a 5-atom Bi cluster on Si(100)-(2×1), with one H on each dimer atom, lowest form found, unreacted with the surface by DFT (PBEsol) (remark: the same calculation in r2SCAN+rVV10 missed its lab check; rests on an intact structure that is metastable against reacting with the surface) -> island binding energy per atom with respect to well-separated adatoms (> 0 if bound) 1.90 eV, single-atom removal energy, referenced to an isolated adatom on the surface 1.42 eV, fragmentation energy, N → 3 + 2 atoms, both fragments adsorbed 2.38 eV
6-atom silver nucleus on clean TiN(111) (Ti-terminated), lowest-energy structure found, unreacted with the surface by DFT (PBEsol) (remark: the same calculation in r2SCAN+rVV10 missed its lab check; a larger cell may hold a lower, longer shape; the slab's magnetism may be an artefact) -> island binding energy per atom with respect to well-separated adatoms (> 0 if bound) 0.17 eV, single-atom removal energy, referenced to an isolated adatom on the surface 0.25 eV, excess energy per atom relative to the bulk metal -0.35 eV, average energy per atom needed to remove all atoms of the cluster from the surface to vacuum as free atoms 3.44 eV, fragmentation energy, N → 4 + 2 atoms, both fragments adsorbed 0.36 eV, fragmentation energy, N → 3 + 3 atoms, both fragments adsorbed 0.32 eV